r2SCAN predicts that an O atom (bonded to 1 In, 1 Ga and 1 Zn; 3.26 Å from the defect) at an O vacancy (charge 0; the missing O was bonded to 2 In and 1 Zn; nearest metals Zn at 1.7 Å, In at 1.9 Å, In at 2.4 Å, Zn at 2.9 Å and Zn at 3.1 Å) in non-crystalline InGaZnO4 formed by cooling at 270 kelvin per picosecond (remark: not checked against measurements; a learned potential made the glass; with the core hole its sign may differ) has an initial-state O 1s core-level shift (CLS) from the mean O binding energy in the defect-free film of 0.22 eV and an initial-state O 1s core-level shift (CLS) from the same atom's binding energy in the pristine structure of 0.06 eV.